Computed values

La2BiSb3 [Aem2]
functional: DFT (PBEsol)
remark: doubtful
density of states N(E) averaged over approximately EF ± 0.4 eV: 0.429 states/eV per atom

monoclinic MgZn₅O₆ (magnesium zinc oxide) [#8], -2% [100] uniaxial strain
functional: HSE06@PBE
calculated band gap: 2.94 eV

In2Ga3AlSb6 [Pmm2], +1.2% biaxial strain in the (100) plane
functional: DFT (PBEsol)
average of the two in-plane principal stresses (tension taken as positive): 1.031 GPa

tetragonal Al₂AsSb [#115]
functional: RPBE
remark: without LO-TO splitting
highest Γ-point phonon frequency: 350 cm-1

hexagonal intermetallic Na₂MgSn [#194]
functional: MACE-MPA-0+D3(BJ) (machine-learned potential)
remark: without LO-TO splitting
highest Γ-point phonon frequency: 233 cm-1

trigonal Sc₂C (scandium carbide) [#164]
functional: DFT (PBE)
calculated band gap: 0.00 eV

trigonal VMoSTe₃ [#156]
functional: rVV10
magnetization M: 0.15 Bohr magnetons per atom

rhombohedral ScInO₃ (scandium indium oxide) [#161], -0.5% (101̄0) biaxial strain
functional: MACE-MPA-0 (machine-learned potential)
energy difference ΔE with respect to the unstrained lattice: 0.502 meV atom⁻¹
average of the two in-plane principal stresses (tension taken as positive): -1.282 GPa

WO3 [Pbca], -1% uniaxial strain along [001]
functional: DFT (PBE)
longest O–X distance (X = first-shell neighbor): 2.010 Å

monoclinic SnSi₂O₆ [#5], -1% [100] uniaxial strain
functional: rigid-ion Morse (force field)
remark: doubtful: it relaxed to a cell whose proportions differ from the given one's by over 8%
mean atomic volume: 14.7 Å³ per atom

hexagonal ZrMoN₂ (zirconium molybdenum nitride) [#187]
functional: MS2
density of states N(E) averaged over approximately EF ± 0.2 eV: 0.375 states/eV per atom
average Fermi velocity: 4.730 10⁵ m/s

monoclinic In₂AlP₂As [#8], -1% [010] uniaxial strain
functional: DFT (LDA)
mean atomic volume: 24.0 Å³ per atom

wurtzite InP [#186]
functional: CHGNet 0.3.0 (machine-learned potential)
incompressibility: 40 GPa
lab value: InP (cubic, F-43m): bulk modulus 71 GPa

In3AlP2N2 [Cm]
functional: DFT (PBE)
formation energy: -0.05 eV per atom

trigonal C₇Sn [#156]
functional: GFN1-xTB (tight binding)
remark: doubtful: the cell is unstable against strain in DFT
incompressibility: 355 GPa

orthorhombic BaSrZr₂O₆ (barium strontium zirconium oxide) [#25], +1.2% [001] uniaxial strain
functional: DFT (LDA)
a-axis length: 4.113 Å
lattice constant b: 8.217 Å
c lattice constant: 4.195 Å
mass per unit volume: 5.896 g/cm^3
mean nearest-neighbor separation: 2.185 Å
shortest Zr nearest-neighbour distance: 2.028 Å